formula, space group, system, method, minimum distance between the two silicon atoms [Å]
Y₄Ru₆SiGe₉, "P-1, No. 2", close pair, r2SCAN, 2.770
Ta₉Pd₂₅Si₂, "Immm, No. 71", middle pair, r2SCAN, 3.909
Al16P10SiAs5, Cc, far pair, r2SCAN, 7.534
Ni₇SiAl₈, "Fd-3m, No. 227", far pair, r2SCAN, 5.002
Rb₃K₃Pd₃SiC₅, "P3, No. 143", far pair, HSE06, 5.410
Ga2Al10SiAs5Sb6, Cm, close pair, r2SCAN, 3.984